Calculated properties

With DFT (r2SCAN), we obtain for the Ru_Cu–Ti_Cu defect pair in Cu (space group Fm-3m) (108-site supercell, 4.40 Å apart, on lattice sites 4.37 Å apart, sharing 2 host neighbours) an excess relaxation volume of the pair over the two separated defects combined of -0.1 Å³, a largest displacement among the host lattice atoms of 0.05 Å, a partial charge on ruthenium from Bader analysis of -0.25 e, a d_min(Ru-Cu) of 2.55 Å, a displacement of Ru from the ideal lattice site of 0.01 Å and a partial charge on titanium from Bader analysis of 1.39 e.